Simulation summary

- LiSbS₂ (C2/c, monoclinic), hole carriers: HSE06 with spin–orbit coupling highest power factor over relaxation time (with a coefficient of at least 100 microvolt per K, 900 K) 14 ×10¹⁰ W/(m K² s)
- Mg3ZnO4 (Pm-3m): r²SCAN electron Frohlich coupling 1.51, electron polaron binding 125 meV, electron polaron mass 0.40 m_e, hole Frohlich coupling 3.17, hole polaron binding 267 meV, mean longitudinal polar phonon 81 meV
- SrBi₃Fe₃TiO₁₂ (R3, rhombohedral): r2SCAN+U and HSE06 largest longitudinal e 4.78 C/m², largest longitudinal d 59.8 pC/N, largest shear d 116 pC/N, size of hydrostatic d 26.6 pC/N, largest longitudinal g 91.4 mV m/N, largest thickness coupling k2 31.3 %
- Cu₂ZnSiSe₃S (Cm, monoclinic): r²SCAN (remark: signs depend on the cell's orientation) Pockels coefficient (r53) 0.12 pm/V, Pockels coefficient (r31) 0.10 pm/V, Pockels coefficient (r62) 0.08 pm/V, Pockels coefficient (r21) 0.05 pm/V
- NaCaAsO₄ (Pnma, orthorhombic), calculated at 300 K: r²SCAN frequency below which heat is carried in 100 nm grains (50%) 74 cm-1, frequency below which heat is carried in 100 nm grains (90%) 157 cm-1
- AgAlSnSe₄ (I4̄, tetragonal): r2SCAN+rVV10 vibrational free energy (50 K) 28 meV/atom, vibrational free energy (100 K) 22 meV/atom, vibrational free energy (200 K) -2 meV/atom, vibrational free energy (298 K) -37 meV/atom, vibrational free energy (600 K) -187 meV/atom, vibrational free energy (1000 K) -446 meV/atom
- SrBiCuSe₃ (P2₁/m, monoclinic), n-type conduction: r2SCAN with spin–orbit coupling (remark: The undoped crystal's own electrons and holes change the coefficient by 10 μV/K or more up to 10¹⁹ per cm³ at 600 K and up to 10²⁰ at 900 K, and the second set's often at heavier doping and lower temperature too. Those values hang on the gap, and on giving electrons and holes the same relaxation time. r2SCAN usually makes a gap too narrow. HSE06 gives these bands a gap of 0.93 eV) Seebeck coefficient at 600 K (doping 1e+18 per cm³) -170 μV/K, Seebeck coefficient at 600 K (doping 1e+19 per cm³) -262 μV/K, Seebeck coefficient at 600 K (doping 1e+20 per cm³) -152 μV/K, Seebeck coefficient at 600 K (doping 1e+21 per cm³) -33 μV/K
- alpha-lithium amide: r²SCAN (remark: signs depend on the cell's orientation) piezoelectric strain coefficient (d14) 7.5 pC/N, piezoelectric strain coefficient (d15) -7.9 pC/N, piezoelectric strain coefficient (d31) 0.2 pC/N, piezoelectric strain coefficient (d36) -8.9 pC/N
- Sr₂MnGe₂O₇ (P4̄2₁m, tetragonal): r2SCAN+U and HSE06 (remark: signs depend on the cell's orientation) piezoelectric stress coefficient (e14) 0.02 C/m², piezoelectric stress coefficient (e36) -0.08 C/m²
- NZP-type CsHf₂(PO₄)₃: r²SCAN mean longitudinal polar phonon 67 meV
- SrZnOSe (P63mc): r²SCAN highest phonon frequency 604 cm-1, mean phonon frequency 202 cm-1, Debye temperature of the mean phonon frequency 387 K, widest phonon gap 120 cm-1, zero point energy 37.5 meV/atom, isochoric specific heat at 298 K 0.363 J/(g K)
- Sm₂Ta₂O₇Cl₂ (C2/m, monoclinic), calculated at 600 K: r²SCAN lattice thermal conductivity (a) 2.2 W/(m K), lattice thermal conductivity (b) 4.8 W/(m K), lattice thermal conductivity (c) 2.3 W/(m K)
- MgFe₂O₅ (Cmcm, orthorhombic): r2SCAN+U rms displacement at 298 K (Mg, a) 0.082 Å, rms displacement at 298 K (Mg, b) 0.076 Å, rms displacement at 298 K (Mg, c) 0.067 Å, rms displacement at 298 K (Fe, a) 0.069 Å, rms displacement at 298 K (Fe, b) 0.060 Å, rms displacement at 298 K (Fe, c) 0.064 Å
- Nb₂Rh₂GaSb (I4̄2d, tetragonal), hole carriers: r2SCAN with spin–orbit coupling (remark: The undoped crystal's own electrons and holes change the coefficient by 10 μV/K or more up to 10¹⁸ per cm³ at 600 K and up to 10¹⁹ at 900 K, and the second set's often at heavier doping and lower temperature too. Those values, of which some even have their sign reversed, hang on the gap, and on giving electrons and holes the same relaxation time. HSE06 gives these bands a gap of 0.91 eV) highest power factor over relaxation time (with a coefficient of at least 100 microvolt per K, 300 K) 6.8 ×10¹⁰ W/(m K² s)
- AgCuF₃ (P1̄, triclinic): r²SCAN rms displacement along one axis at 298 K (Ag) 0.143 Å, rms displacement along one axis at 298 K (Cu) 0.102 Å, rms displacement along one axis at 298 K (F) 0.147 Å
- SrGeV₂O₈ (C2/c, monoclinic), hole carriers: HSE06 with spin–orbit coupling Seebeck coefficient at 600 K (doping 1e+18 per cm³) 766 μV/K, Seebeck coefficient at 600 K (doping 1e+19 per cm³) 567 μV/K, Seebeck coefficient at 600 K (doping 1e+20 per cm³) 369 μV/K, Seebeck coefficient at 600 K (doping 1e+21 per cm³) 172 μV/K
- CdAsP (I2₁2₁2₁, orthorhombic): r²SCAN electron Frohlich coupling 0.462, electron polaron binding 7.7 meV, electron polaron mass 0.29 m_e, mean longitudinal polar phonon 17 meV
- calcium zirconate (CaZrO₃) (Cmcm, orthorhombic), n-type conduction: HSE06 with spin–orbit coupling Seebeck coefficient at 600 K (doping 1e+18 per cm³) -556 μV/K, Seebeck coefficient at 600 K (doping 1e+19 per cm³) -359 μV/K, Seebeck coefficient at 600 K (doping 1e+20 per cm³) -175 μV/K, Seebeck coefficient at 600 K (doping 1e+21 per cm³) -68 μV/K
- Zr₅AgSb₃ (P6₃/mcm, hexagonal): r²SCAN mean linear thermal expansion (100 K) 7.1 ppm/K, mean linear thermal expansion (200 K) 9.2 ppm/K, mean linear thermal expansion (300 K) 9.8 ppm/K, mean linear thermal expansion (400 K) 10.0 ppm/K, mean linear thermal expansion (500 K) 10.1 ppm/K, mean linear thermal expansion (700 K) 10.2 ppm/K
- SrGaAs (Pnma), holes: r2SCAN with spin–orbit coupling (remark: The undoped crystal's own electrons and holes change the coefficient by 10 μV/K or more up to 10²⁰ per cm³ at 300 K, up to 10²⁰ at 600 K and up to 10²⁰ at 900 K, and the second set's often at heavier doping and lower temperature too. Those values hang on the overlap, and on giving electrons and holes the same relaxation time. r2SCAN can close a real gap. HSE06 gives these bands no gap) highest power factor over relaxation time (300 K) 8.4 ×10¹⁰ W/(m K² s), highest power factor over relaxation time (600 K) 18 ×10¹⁰ W/(m K² s), highest power factor over relaxation time (900 K) 20 ×10¹⁰ W/(m K² s)
- CuCdGaS₃ (Cm, monoclinic), hole carriers: HSE06 with spin–orbit coupling Seebeck coefficient at 300 K (doping 1e+18 per cm³) 569 μV/K, Seebeck coefficient at 300 K (doping 1e+19 per cm³) 371 μV/K, Seebeck coefficient at 300 K (doping 1e+20 per cm³) 179 μV/K, Seebeck coefficient at 300 K (doping 1e+21 per cm³) 34 μV/K
- Cs2Y2PaSe6 (C2/m): r2SCAN+rVV10 highest phonon frequency 222 cm-1, highest longitudinal phonon frequency at gamma 221 cm-1, mean phonon frequency 117 cm-1, Debye temperature of the mean phonon frequency 225 K, widest phonon gap 0 cm-1, zero point energy 21.8 meV/atom
- Ca2PtAlO6 (P21/c): r²SCAN mean phonon frequency 363 cm-1, Debye temperature of the mean phonon frequency 696 K, widest phonon gap 80 cm-1, zero point energy 67.5 meV/atom, isochoric specific heat at 298 K 0.478 J/(g K)
- Heusler Cu2TiIn (Fm-3m): r²SCAN plasma energy 4.5 eV, root mean square Fermi speed 0.50 ×10⁶ m/s, coupling weighted logarithmic mean phonon energy 14 meV, coupling weighted root mean square phonon energy 18 meV, lambda times mean square phonon energy 90 meV², phonon energy below which half of lambda lies 14 meV
- CuAuSn (I4/mmm, tetragonal): r²SCAN rms displacement along one axis at 298 K (Cu) 0.152 Å, rms displacement along one axis at 298 K (Au) 0.107 Å, rms displacement along one axis at 298 K (Sn) 0.105 Å
- YVSe₄ (P1̄, triclinic), calculated at 600 K: r2SCAN+rVV10 median speed (heat carriers along the worst direction) 1.0 km/s, median lifetime (heat carriers along the worst direction) 16 ps
- KPrS₂ (R3̄m, rhombohedral), n-type conduction: r2SCAN with spin–orbit coupling highest power factor over relaxation time (300 K) 12 ×10¹⁰ W/(m K² s), highest power factor over relaxation time (600 K) 33 ×10¹⁰ W/(m K² s), highest power factor over relaxation time (900 K) 59 ×10¹⁰ W/(m K² s)
- Cu₂HgSiS₄ (I4̄2m, tetragonal), hole carriers: r2SCAN with spin–orbit coupling (remark: The undoped crystal's own electrons and holes change the coefficient by 10 μV/K or more up to 10¹⁸ per cm³ at 600 K and up to 10¹⁹ at 900 K, and the second set's often at heavier doping and lower temperature too. Those values, of which some even have their sign reversed, hang on the gap, and on giving electrons and holes the same relaxation time. r2SCAN usually makes a gap too narrow. HSE06 gives these bands a gap of 1.56 eV) Seebeck coefficient at 900 K (doping 1e+18 per cm³) -162 μV/K, Seebeck coefficient at 900 K (doping 1e+19 per cm³) 478 μV/K, Seebeck coefficient at 900 K (doping 1e+20 per cm³) 416 μV/K, Seebeck coefficient at 900 K (doping 1e+21 per cm³) 226 μV/K
- titanium(IV) carbonate (Ti(CO₃)₂) (P2₁/c, monoclinic): r²SCAN (remark: without LO-TO splitting) top optical phonon 1597 cm-1
- SrCuAs (P63/mmc), at 300 K: r²SCAN median free path (heat carriers) 24 nm, median speed (heat carriers) 2.4 km/s, median lifetime (heat carriers) 9.9 ps
- LiHo₃Ge₂O₈F₂ (C2/c, monoclinic): r²SCAN rms displacement at 298 K (Li, a) 0.137 Å, rms displacement at 298 K (Li, b) 0.132 Å, rms displacement at 298 K (Li, c) 0.236 Å, rms displacement at 298 K (Ho, a) 0.064 Å, rms displacement at 298 K (Ho, b) 0.068 Å, rms displacement at 298 K (Ho, c) 0.062 Å
- stannite Cu₂HgGeS₄ (I4̄2m, tetragonal): r²SCAN mean linear thermal expansion (100 K) 5.2 ppm/K, mean linear thermal expansion (200 K) 9.1 ppm/K, mean linear thermal expansion (300 K) 10.4 ppm/K, mean linear thermal expansion (400 K) 11.0 ppm/K, mean linear thermal expansion (500 K) 11.2 ppm/K, mean linear thermal expansion (700 K) 11.5 ppm/K